Simulation summary

parallel bilayer of CdI2-type ZnBr2 on SnS2 in AbC AbC stacking, sites lettered from the bottom, anions in capitals, strained to a common lattice by DFT-LDA (remark: not checked against measurements) => calculated bandgap 1.5 eV
layered hexagonal GaN co-doped with 16.7 cat% Zn and 16.7 cat% Zr, held flat, clamped to the wurtzite phase's (0001) plane at +2% biaxial strain, one quasi-random Ga32Zn8Zr8N48 cell by r²SCAN+rVV10 (remark: the same calculation in HSE06 missed its lab check) => calculated bandgap (counting any defect levels) 1.7 eV
Tm-substituted m-phase ZrO2 (P21/c) with a Tm cation fraction of 12.5% and a compensating O-vacancy fraction of 3.12%, stress-free, one quasi-random Zr28Tm4O62 cell by r²SCAN+rVV10 (remark: not checked against measurements; 4f levels left out) => calculated bandgap (counting any defect levels) 4.1 eV
antipolar Pbca-Hf0.5Zr0.5O2 with 6.25% of the host cations replaced by lutetium and 1.56% of the oxygen sites left vacant to compensate, clamped to the polar phase's (001) plane at 0% biaxial strain, in its own lowest orientation, one quasi-random Hf15Zr15Lu2O63 cell by r2SCAN meta-GGA (remark: not checked against measurements) => calculated bandgap (counting any defect levels) 4.0 eV
antipolar Pbca-Hf0.5Zr0.5O2 with 12.5% of the host cations replaced by yttrium and 3.12% of the oxygen sites left vacant to compensate, clamped to the polar phase's (001) plane at 0% biaxial strain, in its own lowest orientation, one quasi-random Hf14Zr14Y4O62 cell by r²SCAN+rVV10 (remark: not checked against measurements) => calculated bandgap (counting any defect levels) 4.2 eV
Y/Ge co-doped ZrO2 (12.5/6.25 cat.%, antipolar o-phase, Pbca) with 3.12% of its O sites vacant for charge balance, stress-free, one quasi-random Zr26Y4Ge2O62 cell by HSE06 on r²SCAN+rVV10 geometries (remark: not checked against measurements) => calculated bandgap (counting any defect levels) 5.2 eV
GaN (wurtzite), Zn content 25% and Ge content 25% of cation sites, stress-free, one quasi-random Ga24Zn12Ge12N48 cell by HSE06 on r²SCAN+rVV10 geometries (remark: this method missed its lab check) => calculated bandgap (counting any defect levels) 2.0 eV
charge-compensated Y-doped tetragonal Hf0.75Zr0.25O2 (P42/nmc) with Y on 12.5% of cation sites and vacancies on 3.12% of O sites, stress-free, one quasi-random Hf21Zr7Y4O62 cell by HSE06 on r²SCAN+rVV10 geometries (remark: not checked against measurements) => calculated bandgap (counting any defect levels) 5.9 eV
polar Pca2₁ HfO2 containing Nd on 6.25% of cation sites together with compensating O-site vacancies on 1.56% of O sites, (111) film at +2% biaxial strain, one quasi-random Hf30Nd2O63 cell, uniform polarization reversal with the polar and spacer layers swapping roles by HSE06 on r²SCAN+rVV10 geometries (remark: another path to the same state is lower; 4f levels left out) => calculated bandgap (at the transition state) 5.1 eV
rock salt Al0.75Sc0.25N with P on 4.17% of the anion sites, stress-free, one quasi-random Al36Sc12P2N46 cell by r2SCAN meta-GGA (remark: the same calculation in HSE06 missed its lab check) => calculated bandgap (counting any defect levels) 1.4 eV
polar orthorhombic (Pca21) Hf0.5Zr0.5O2 with Sc on 6.25% of the cation sites and H on 3.12% of the anion sites, stress-free, one quasi-random Hf15Zr15Sc2O62H2 cell by HSE06 on r²SCAN+rVV10 geometries (remark: not checked against measurements) => calculated bandgap (counting any defect levels) 5.6 eV
polar orthorhombic (Pca21) HfO2 with Ba on 3.12% of the cation sites and Nb on 6.25% of the cation sites, stress-free, one quasi-random Hf29Nb2BaO64 cell, uniform polarization reversal through the tetragonal structure by HSE06 on r²SCAN+rVV10 geometries => calculated bandgap (at the transition state) 4.8 eV